Calculated properties

HfTi3Al2 (space group P-3m1), Nb substituting for Hf, 1 in 6; MACE-MPA-0 (machine-learned potential); ΔE_sub: 0.05 eV
Ti3IrO (space group Cmcm), Ru substituting for Ir (Ru_Ir), site fraction 1/6; r2SCAN; average DOS within approximately ±0.4 eV of the Fermi level: 0.617 states/eV per atom